DFT results

DFT (PBEsol) run on amorphous SiO₂ surface with 4.1 OH groups per nm², band of the twist of CH2 bonded to two C (one mode per cell) at the reacting site after the step O-H* + O-Si(nPr)Cl2* → (O)2Si(nPr)Cl* + HCl (earlier: Si(nPr)Cl3 binds at O-H and loses Cl as HCl), 1.5 nm² cell (remark: such values missed their lab check in r2SCAN+rVV10; one small patch, and a learned potential made the glass; the product may have lower forms) finished: harmonic frequency ω = 1283 cm⁻¹